First-principles data

Formula; Symmetry; Case; Theory; Result
Bi₂Mg₂Sr; P3̄m1; Bi vacancy; r2SCAN+rVV10 with HSE06 band edges; 300 K emission peak width (FWHM) for capture of a VBM hole by the 0 charge state 0.26 eV
KHg2(SO3)Cl3; Cmc21; -; r2SCAN+rVV10; ΔE_f -1.28 eV/atom
2H-MoS₂; P6₃/mmc; H at an interstitial site next to a Re-on-Mo substitution; r²SCAN; trap level E_t − E_v (0/2+) 0.10 eV
AlS; R3̄m; -; r2SCAN+rVV10; average volume per atom 21.9 Å^3/atom